Computed values

Within DFT (r2SCAN), Rh2Pt in P-3m1 is found to have a lattice constant a of 2.723 Å and a unit cell dimension c of 6.663 Å. Co8WNbTa2 in P3m1 was studied in DFT (r2SCAN), where its density of states within about 0.4 eV of the Fermi energy equals 1.137 states/eV per atom, its spin polarization around the Fermi energy equals -22.56 % and its max. atomic spin moment ms equals 1.801 μ_B. Within DFT (r2SCAN), a nickel substitutional on rhodium (Ni(Rh)) in PtRhFeMg in F-43m (substitution level 1/8) is found to have a density of states within about 0.4 eV of the Fermi energy of 0.641 states/eV per atom, a spin polarization around the Fermi energy of -58.14 %, a net magnetic moment of the simulation cell (spin only) of 34.46 μ_B and a max. atomic spin moment ms of 3.515 μ_B. Within HISS, Pd5Ti3 in P4/mmm is found to have a density of states within about 0.4 eV of the Fermi energy of 0.427 states/eV per atom. Within BEEF-vdW, the (100) Cu2MgGeSe4 surface in I-42m (11.4 Å thick film) (remark: doubtful: it includes the strain energy of another functional's geometry) is found to have an E_surf of 0.71 J/m2. Within PBE0, an aluminum substitutional on tin (Al(Sn)) in beta-SnWO4 (substitution level 1/4) (remark: doubtful) is found to have a calculated widest band gap in the vicinity of the Fermi level of 2.930 eV. When undoped SnWO4 (β, cubic, P213) is measured, the band gap is 2.6 eV. A mercury substitutional on gallium (Hg(Ga)) in GaPt2Ti3 in P4/mmm (substitution level 1/4) was studied in vdW-DF2 (remark: doubtful: it includes the strain energy of another functional's geometry), where its ΔE_sub equals 1.51 eV. Within hybrid DFT (HSE06), a thin film exposing the (110) face of AuPtCaSr (approximately 8 Å thick) (remark: doubtful) is found to have a density of states within about 0.2 eV of the Fermi energy of 0.251 states/eV per atom. The neutral hydrogen interstitial (H(i)) in Zn6Nb2Ti in P6/mmm (27-atom cell, μi = μi(pure element)) was studied in vdW-DF-cx (remark: doubtful: it includes the strain energy of another functional's geometry), where its energy of formation equals -0.16 eV. Within SevenNet-0 (machine-learned potential), the neutral oxygen interstitial (O(i)) in trigonal K2GeF6 (27-atom cell, μi = μi(pure element)) is found to have an energy of formation of 2.63 eV. Within HSEsol, RhPt2Zn in I4/mmm is found to have a net magnetization of 0.37 Bohr magnetons per atom. Within r2SCAN+D4, a phosphorus substitutional on selenium (P(Se)) in ZnCd3S2Se2 in Cmm2 (substitution level 1/8) is found to have a calculated widest band gap in the vicinity of the Fermi level of 1.265 eV and a calculated electronic gap between occupied and empty levels of 0.000 eV. the (001) KICl2 surface in C2/c (8.7 Å thick film) was studied in DFT (r2SCAN), where its VBM depth below vacuum equals 6.73 eV. the (001) MoTi4Zr2N7 surface in C2/m (13.5 Å thick film) was studied in PET-MAD-S 1.6 (machine-learned potential), where its E_surf equals 1.79 J/m2. Within hybrid DFT (HSE06), a (10-10) film of Y2RhGa3 (about 14 Å thick (on the ordered crystal's own axes), with Al for the outermost Ga) is found to have an electron work function of 3.17 eV. The (0001) surface of MgMn2F6 in R-3 (15.2 Å film) was studied in HSE12 (remark: doubtful: the cell's symmetry or starting geometry may have kept it from a lower structure), where its VBM depth below vacuum equals 8.88 eV.